DFT results

Q: What does r²SCAN give for the Ta_Sn-V_Sn associate in rutile tin dioxide [P4₂/mnm] (q = -3)?
A: The 2-atom average of the Sn net atomic charge (Bader) at 4.5 Å from the defect center is 2.54 e, the 2-atom average of the Sn net atomic charge (Bader) at 4.6 Å from the defect center is 2.56 e and the Bader effective charge of an individual Sn atom at a distance of 4.9 Å from the defect center is 2.56 e.